DFT results

Q: What does r2SCAN+SOC give for the (10-10) surface of ScCuGe [P-62m] (16.7 Å film)?
A: The workfunction is 3.09 eV.

Task: estimate the rev-vdW-DF2 result for a slab model of the (101) surface of Y₅RuAg₄ (about 10 Å thick (on the ordered crystal's own axes), with Au for the outermost Ag).
Answer: workfunction 3.70 eV

Q: What does PBEsol give for the (10-10) surface plane of Sc₆Sn₂Si [P-62m] (6.6 Å film)?
A: The workfunction is 3.73 eV.

Q: What does LDA give for a freestanding sheet of GeBiTe₃ [P2₁/m] (1 layer)?
A: The workfunction is 5.14 eV.

Task: estimate the vdW-DF-C09 result for the (110) surface of ReGaSi [P4/nmm] (6.7 Å film) (remark: doubtful).
Answer: workfunction 4.27 eV

Q: What does HSE06 give for the (10-10) surface plane of ZrNi₂Sn [P6₃/mmc] (11.0 Å film)?
A: The workfunction is 3.56 eV.

Task: estimate the HSE06 result for the (010) surface plane of Pd₄CuSn [C2/m] (12.9 Å film).
Answer: workfunction 4.49 eV

Q: What does HSE06 give for the (110) surface plane of Sc₅Ag₄In [P4/mmm] (9.6 Å film)?
A: The workfunction is 3.76 eV.

Task: estimate the PBEsol result for the (001) surface of Ta4Nb [I4/m] (6.6 Å film).
Answer: workfunction 3.90 eV

Task: estimate the PBEsol result for Si substituting for B in a sheet of BSe (1 in 32) (remark: doubtful).
Answer: workfunction 3.30 eV

Task: estimate the HSE06 result for the (100) surface plane of Hf₅TiN₅ [C2/m] (14.1 Å film).
Answer: workfunction 3.24 eV

Task: estimate the r²SCAN result for the (0001) surface plane of TiZn₃ [P6₃/mmc] (10.7 Å film).
Answer: workfunction 4.02 eV

Task: estimate the HSE06 result for the (100) surface plane of Ge₉C [Imm2] (5.8 Å film).
Answer: workfunction 4.80 eV

Task: estimate the optPBE-vdW result for the (001) surface of CeSb [Fm-3m] (6.3 Å film).
Answer: workfunction 3.78 eV

Q: What does PBEsol give for the (110) surface plane of TiCoNiCu [P4mm] (4.2 Å film)?
A: The workfunction is 4.49 eV.

Task: estimate the r²SCAN result for the (100) surface plane of TiNi₂Si₂ [P4/nmm] (7.1 Å film).
Answer: workfunction 4.44 eV